Simulation summary

| Compound | Symmetry | System | Theory | Remark | Result |
|---|---|---|---|---|---|
| Si dangling bond backed by three C near the nitrided SiO2/4H-SiC interface on the polar faces | - | 0.7 Å into the 4H-SiC from interface 1, the Si face, (0001), of 4H-SiC against nitrided SiO2, total charge 0, reaction: Si-H + HF → Si-F + H2 | RPBE + transition-state theory with a kT/h prefactor | one path at one site in one model; the products have a lower arrangement; not checked against measurements | log10(k_rev/s⁻¹) with zero-point energy correction at 125 °C -19.2; log10(k_rev/s⁻¹) with zero-point energy correction at 400 °C -5.8 |
| w-aluminum nitride | - | magnesium–yttrium complex (Mg_Al–Y_Al), charge 0, spin 1/2, about Cs symmetry, nucleus: Al with 4 N at 1.85 to 1.88 Å, 1.87 Å from the atom with the most spin, mean of 2 alike | r2SCAN on HSE06 geometries | - | ²⁷Al nuclear quadrupole coupling constant (NQCC) -4.75 MHz; site spin magnetisation (Voronoi-cell integration) -0.005 electrons |
| bare Ta(110) | - | ordered monolayer of the carboxylic acid C7H6O2 (R-COOH → RCOO* + ½ H2, R = phenyl), 3.72 molecules per nm², 2 per cell | r2SCAN+rVV10 on rev-vdW-DF2 geometries | not checked against measurements | work function of the unfunctionalized surface 5.01 eV |
| near-interface W_Zn in an a-Al2O3/a-InGaZn4O7 stack | - | distance from interface 1 into the amorphous Al2O3: 0.0 Å | DFT-HSE06 | one site in one model; one charge is only metastable; this method missed its lab check | thermodynamic charge-state transition energy (+3/+2) measured from the valence band top of amorphous InGaZn4O7 2.52 eV; thermodynamic charge-state transition energy (+2/+1) measured from the valence band top of amorphous InGaZn4O7 3.06 eV; thermodynamic charge-state transition energy (+1/0) measured from the valence band top of amorphous InGaZn4O7 3.44 eV |
| amorphous InGaZnO4 | - | reaction Zn-O + H2 → Zn-H + H-O of one molecule with one Zn-O bond, at one 2.06 Å bond picked as typical, with the attacked Zn bonded to 5 O, and the leaving O to 2 Zn and 2 In at angles of 84°, 115° and 138° to the bond | rev-vdW-DF2 on r2SCAN+rVV10 geometries | barely checked against measurements; a learned potential made the glass; probably about 0.2 eV too low, to judge by coupled cluster on molecules; the search is unsure in glasses with a metal; reducing the cations instead may be far more favourable | ETS (vs. free gas + empty glass) 1.48 eV; transition-state energy above the molecule's lowest state beside the bond 0.86 eV |
| molybdenite (molybdenum disulfide) | P63/mmc, no. 194 | fluorine–tantalum complex (F_S–Ta_Mo), 2H polytype, at the measured lattice, charge 0, atom: Ta with 1 F at 2.19 Å and 5 S at 2.41 to 2.43 Å, part of the defect | PBEsol ΔSCF on r2SCAN geometries | such values missed their lab check, which had only other elements; the frozen core may make Ta's shifts 10 to 20% too large | Ta 4f core-level binding energy shift relative to substitutional Ta on the Mo site in charge state -1 0.80 eV |
| bare (110)-oriented RuAl surface | - | ordered monolayer of the carboxylic acid C11H5F17O2 (R-COOH → RCOO* + ½ H2, R = 1H,1H,2H,2H-perfluorodecyl), 2.28 molecules/nm², 2 per cell | r2SCAN+rVV10 on rev-vdW-DF2 geometries | this kind of calculation missed its lab check; r2SCAN+rVV10's magnetism here may be an artefact; such changes were mostly too negative | ΔWF upon coating -0.50 eV |
| the reaction CH3OH* → CH3* + OH* on Ru(0001) precovered with 0.6 cymene per nm² | - | 1.59 nm² cell, cymene: p-cymene | RPBE//rev-vdW-DF2 | - | transition-state energy relative to the adsorbed reactant 1.88 eV; reverse activation barrier from the separately adsorbed products 2.38 eV; transition-state energy referenced to the vapor-phase reactant 1.88 eV |
| amorphous GeS2 | - | one Cl2 molecule, at one cell's lowest site, centred 2.84 Å from the nearest atom of the undisturbed glass, closest contact Cl to S 2.61 Å | rev-vdW-DF2 on r2SCAN+rVV10 geometries | not checked against measurements; a learned potential made the glass; for the intact gas, which may also react with the glass | E(host + dissolved gas) − E(host) − E(free gas) -0.51 eV |
| amorphous Ga-Zn oxide (Ga:Zn = 5:1) | - | Zn atom (bonded to 5 O; 2.58 Å from the defect) at interstitial H (charge -1; as a hydroxyl; nearest metals Ga at 2.5 Å, Ga at 2.5 Å, Ga at 2.5 Å, Zn at 2.6 Å and Ga at 3.2 Å) | DFT-r2SCAN | such values missed their lab check; a learned potential made the glass; metals trap two of the electrons | ⁶⁷Zn quadrupolar coupling constant C_Q -18.1 MHz; EFG asymmetry parameter η 0.49 |
| hexagonal gallium nitride | - | aluminum–lithium complex (Al_Ga–Li_Ga), charge 0, spin 1, about C1 symmetry, nucleus: Al with 4 N at 1.84 to 1.92 Å, part of the defect, 3.86 Å from the atom with the most spin | DD-PBE0 on HSE06 geometries | - | ²⁷Al nuclear quadrupole coupling constant (NQCC) -5.22 MHz; site spin magnetisation (Voronoi-cell integration) -0.001 electrons |
| 4H-silicon carbide | - | magnesium–phosphorus complex (Mg_Si–P_Si), global-minimum configuration found for each charge state | DFT-r2SCAN | not checked against measurements | relaxation volume in charge state 0 4.7 Å^3; rate of change of formation energy with (001) in-plane biaxial tensile strain at charge 0 -118 meV/%; minimum ∂E_form/∂ε over orientations, uniaxial tension along [100] with lateral relaxation, charge state 0 -93 meV/%; maximum ∂E_form/∂ε over orientations, uniaxial tension along [100] with lateral relaxation, charge state 0 -5 meV/% |
| Pb-substituted β-Ga2O3 (C2/m, Pb on Ga sites, Pb/(Pb+Ga) = 8.33 at.%, 3.2×10²¹ cm⁻³) | - | neutral impurity under periodic boundary conditions, site surrounded by 6 O, site-symmetry group m (Cs), cell held at the undoped r2SCAN lattice, without spin-orbit coupling | TASK on r2SCAN geometries | not checked against measurements; its carriers are neither clearly free nor bound | computed mean energy of the minority-spin Pb s level in the gap (above the valence band edge) 3.23 eV; computed bottom of the minority-spin Pb s level in the gap (above the valence band edge) 2.71 eV; computed top of the minority-spin Pb s level in the gap (above the valence band edge) 3.43 eV; filling of the minority-spin Pb s level in the gap 1 %; share on Pb of the minority-spin Pb s level in the gap 40 % |
| one Sr atom on suspended single-layer 1H-WS2 with two adjacent S2 double vacancies, each an empty column | - | transition state for permeation through the layer | r2SCAN+rVV10 | - | out-of-plane distance from the center plane of the sheet 0.00 angstrom; Bader effective charge of Sr, positive for electron loss 1.31 e; Sr magnetic moment (Hirshfeld) 0.12 μB; total magnetization 0.0 μB; shortest Sr–W interatomic distance 2.75 angstrom; shortest Sr–S interatomic distance 3.05 angstrom |
| zinc blende ZnO with Li on 4.17% of the cation sites and B on 4.17% of the cation sites | - | stress-free, one quasi-random Zn44Li2B2O48 cell | r2SCAN+rVV10 | not checked against measurements | a 4.486 angstrom |
| the reaction CNH* → NH* + C* on Al/Cu-terminated θ-CuAl2(101) | - | - | RPBE//rev-vdW-DF2 | not checked against measurements; the surface itself rearranges | surface reaction energy ΔE, each adsorbate in its own cell -0.71 eV |
| α-cristobalite SiO2(101) with 4.9 single silanols per nm² | - | band of the torsion of OH bonded to Si (mixed with the bend of OH bonded to Hf; one mode per cell) at the reacting site after the step O-HfI3* + H2O → O-HfI2(OH)* + HI (earlier: HfI4 binds at O-H and loses I as HI), 1.6 nm² cell | r2SCAN+rVV10 | such values missed their lab check in r2SCAN+rVV10; the product may have lower forms; less sure, as it couples to atoms that were held | harmonic frequency 748 cm-1; harmonic frequency with H replaced by D 530 cm-1 |
| cubic AlSb (aluminum antimonide) | F-43m, no. 216 | Cu_i at the 30° Sb-core Shockley partial, Burgers vector 1/6⟨112⟩, line along ⟨110⟩, glide plane (111), core structure: glide set, with its core atoms paired along the line, one defect per 17.5 Å of line | DFT-r2SCAN | this method missed its lab check in Si; the clean core has a lower form, which was corrected for; includes the potential of a charged line, which depends on the cell | defect–dislocation binding energy at midgap EF, q = -1 at the core and q = +1 in the bulk, positive for attraction 1.34 eV; binding energy to the dislocation in charge state +1 (positive = attractive) 0.04 eV; binding energy to the dislocation in charge state -1 (positive = attractive) 1.90 eV |
| amorphous phase of In-Ga-Zn-O with 5:1:6 cation stoichiometry | - | O atom (bonded to 3 In and 1 Zn; 3.37 Å from the defect) at interstitial H (charge -1; as a hydroxyl; nearest metals Zn at 2.3 Å, Zn at 2.6 Å, In at 2.7 Å, In at 2.9 Å and In at 2.9 Å) | HSE06 on r2SCAN geometries | such values missed their lab check; a learned potential made the glass; it may ionize in a larger cell; metals trap two of the electrons, and in HSE06 such forms are almost never as stable as charge +1; includes a lasting rearrangement of the glass | C_Q(¹⁷O) 3.35 MHz |
| Si(100)-(2×1), with one F on each dimer atom | - | Zr atom (bonded to 3 N and 5 C, and to F of the surface) of intact adsorbed ZrCp(NMe2)3, coverage 0.85 per nm² | HSE06 ΔSCF on r2SCAN+rVV10 geometries | not checked against measurements; at best metastable, as a reacted form is lower; less sure for a transition metal in a compound | ΔEB(Zr 3d5/2) referenced to Zr bonded to 3 N and 5 C in gas-phase CpZr(NMe2)3 1.35 eV |
| rupture of the silicon–oxygen bond of the low-k organosilicate model compound Si(CH3)(OH)2-OSiH3 by H3PO4 in an aqueous medium | - | 4 additional explicit water molecules, 1 M etchant, associative mechanism | PBE0-D3(BJ)/SMD//B3LYP-D4 | this method missed its lab check | Gibbs energy of activation at 25 °C taken as the largest increase from the reactants or any preceding minimum 72.0 kJ/mol; log10 of the Eyring rate constant per bond (s⁻¹) at 25 °C and 1 M etchant 0.2 |
| reaction Al(CH3)2Cl* → Al(CH3)Cl* + CH3* on Al-terminated γ-TiAl(110) precovered with 3.7 CH3CH(CH3)O per nm² | - | surface cell area 1.37 nm² | harmonic transition-state theory on RPBE//rev-vdW-DF2 | the layer rearranges into a higher form than its reference, and a lower one may exist; the search may have missed a lower arrangement of the layer; any barrier to entering the layer is left out; no saddle, as the path falls straight to the products; may be too fast, as any rise to the separated fragments isn't counted | decadic logarithm of the reactive sticking coefficient at 300 °C in the absence of blocking by the layer -22.4 |
| bixbyite indium oxide | - | technetium-for-indium substitution (Tc_In), 6-fold O-coordinated In site, mean distance 2.19 Å, total magnetic moment 1 μB for q = +3 and 2 μB for q = +2 | DFT-r2SCAN | this method missed its lab check | (2+/3+) triple donor level above the valence band 0.27 eV; (2+/3+) triple donor level below the conduction band 1.40 eV |
| reaction Ni(dmap)2* → Ni(CH3N(CH3)CH2C(CH3)O)(dmap)* + H* on Al-terminated Ni2Al3(10-11) | - | dmap: 1-dimethylamino-2-propoxide | harmonic transition-state theory on optB88-vdW//rev-vdW-DF2 | the same calculation in rev-vdW-DF2 missed its lab check on barriers | log10 kf(200 °C) in s⁻¹ 0.7; log10 kf(300 °C) in s⁻¹ 3.0; log10 kf(400 °C) in s⁻¹ 4.6; base-10 logarithm of the reactive sticking coefficient at 300 °C 0.0 |
| amorphous In-Ga oxide (In:Ga = 3:1) | - | In atom (bonded to 6 O; 3.51 Å from the defect) at interstitial H (charge -1; as a hydroxyl; nearest metals In at 2.5 Å, In at 2.5 Å, In at 2.6 Å, In at 2.8 Å and In at 3.2 Å) | DFT-r2SCAN | not checked against measurements; a learned potential made the glass; metals trap two of the electrons, and in HSE06 such forms are almost never as stable as charge +1; includes a lasting rearrangement of the glass; without the cell's charged background, about 0.2 eV higher per unit of positive charge; with the core hole its sign may differ | initial-state chemical shift of the In 1s binding energy from its mean in the defect-free film -0.41 eV; ΔEB(In 1s, initial state) with respect to the same site in the defect-free cell -0.34 eV |
| single Ti atom inserted into an amorphous SiCN:H network with 21 at.% H | - | charge: 0, configurational average over supercells | DFT-r2SCAN | the glass is a bond-switching model; the guest binds to a flaw of the glass in some cells | Q_Bader(Ti) at the initial minimum of the migration path 1.88 e; total magnetic moment in the initial state of migration 0.0 μB; nearest-neighbor distance of Ti in the initial state of migration 1.82 angstrom; strain energy of the amorphous host at the initial state of the hop 6.02 eV |
| pristine (-111) facet of m-ZrO2 | - | N atom (bonded to 2 H and N, and to Zr of the surface; donating an H bond to O) of intact adsorbed N2H4, coverage = 0.75/nm2 | r2SCAN on r2SCAN+rVV10 geometries | - | N Bader charge (ground state) -0.89 e; Q_Bader of N (final state, incl. core-hole charge) -0.96 e; core-hole-induced increase in the adsorbate's Bader electron count (overestimates CT) 0.23 |
| clean Mo(110) surface | - | band of the bend of CH bonded to two C and two Mo (mixed with the C-C stretch of CH bonded to two C and two Mo; C-C stretch of CH bonded to two C and Mo; the 2nd highest in wavenumber of 7 such; one mode per cell) at the reacting site before the step C5H5* + H* → CpH (earlier: CpH dissociates at a bond to H), cell area 1.1 nm² | r2SCAN+rVV10 | - | weight of the assigned motion in the band 52 % |
| uncovered GaSb (110) crystal face | - | etch step *SbH + HBr(g) → Br (on 1 Ga) + *SbH-H (HBr splitting its H-Br bond; once the site has reacted with 1 HBr), 1.58 nm² surface cell | rev-vdW-DF2//r2SCAN+rVV10 | not checked against measurements | binding energy of the reactant to the surface (negative if bound) -0.70 eV; energy of the product state with respect to the non-interacting reactants -0.60 eV |
| monoclinic hafnium oxide | P21/c, no. 14 | lanthanum–vacancy complex (La_Hf–v_O), global-minimum configuration found for each charge state | DFT-HSE06 | not checked against measurements | V_rel (q = +1, EF = VBM) 8.4 Å^3; relaxation volume in charge state +1 with the Fermi level at the conduction band minimum 8.4 Å^3; formation energy shift per percent of tensile biaxial (001) strain, q = +1, at EF = EV -130 meV/%; formation energy change per unit tensile strain under [100] uniaxial stress, q = +1, EF at the valence band maximum -7 meV/% |
| cubic InAl3P4 | P-43m, no. 215 | antimony-for-phosphorus substitution (Sb_P), ordered alloy, chemical potentials referenced to the elemental phases | rev-vdW-DF2 with HSE06 band edges | not checked against measurements | defect formation energy E^f for a mid-gap Fermi level 1.31 eV; most stable charge state with the Fermi level at midgap 0.00 e |
| rutile titanium dioxide | - | fluorine-for-oxygen substitution (F_O), net spin moment: 0 μB for charge +1, 1 μB for charge 0 | HISS | depends on the cell's size; from an extrapolated curve; such values missed their lab check | lattice relaxation energy in charge state 0, starting from the relaxed structure of charge state +1 1.27 eV; Huang–Rhys factor S for relaxation in charge state 0 from the geometry of charge state +1 24 |